Calculated properties

- amorphous InZnO_x (In/Zn = 5/1), In atom (neighbours O at 2.08, 2.09, 2.12, 2.17 and 2.19 Å; nearest metal Zn at 3.26 Å; 2.47 Å from the defect) at an O vacancy (charge +2; the missing O was bonded to 3 In; nearest metals In at 2.5 Å, In at 2.6 Å, In at 2.6 Å, In at 3.4 Å and In at 3.4 Å): r²SCAN (remark: such values missed their lab check, which had only other elements; a learned potential made the glass; the sign means little, as η is near 1) C_Q(¹¹⁵In) -91 MHz, quadrupole asymmetry parameter η 0.98
- amorphous InGaO_x (In/Ga = 2/1), In atom (bonded to 5 O and 1 H; to 6 O without the defect; 2.21 Å from the defect) at an O vacancy holding two H (charge 0; as two H on metals; the missing O was bonded to 4 In; nearest metals In at 2.2 Å, In at 2.2 Å, In at 2.3 Å, In at 2.4 Å and Ga at 3.7 Å): LAK on r2SCAN geometries (remark: such values missed their lab check, which had only other elements; a learned potential made the glass) C_Q(¹¹⁵In) -172 MHz